DFT results

Q: What does GGA-PBEsol give for Y3RhIn3Ge2 [P-62m]?
A: The theoretical energy gap is 0.00 eV.

Task: estimate the GGA-PBEsol result for BeGeP2 [Fdd2].
Answer: theoretical energy gap 0.74 eV

Q: What does HSE give for the (100) facet of NaLiTe [P4/nmm] (slab thickness = 13.4 Å)?
A: The theoretical energy gap is 2.78 eV.

Q: What does HSE give for the (10-10) facet of Ca2Cu3Ga [P63/mmc] (slab thickness = 9.2 Å)?
A: The theoretical energy gap is 0.00 eV.